Calculated properties

Q: What does r2SCAN+rVV10 give for the short-circuited TiN(111)/Pca2_1-ZrO$_{2}$(001)/TiN(111) heterostructure with each electrode terminated by its Ti plane (8 cation planes thick, rock-salt TiN strained to fit the film, abrupt single-domain model, polarization counted from cubic fluorite, with 1/2 O removed for each outermost cation at its top interface, polarized toward the top interface, at the interface that the polarization points away from) (remark: not checked against measurements)?
A: The surface density of contacts between the film's O and the electrode's Ti is 22.5 per nm², the minimum distance between O in the film and Ti in the electrode is 2.08 Å, the average O(film)–Ti(electrode) bond length is 2.15 Å, the surface density of contacts between the film's Zr and the electrode's Ti is 26.3 per nm², the minimum distance between Zr in the film and Ti in the electrode is 2.92 Å and the average Zr(film)–Ti(electrode) bond length is 3.45 Å.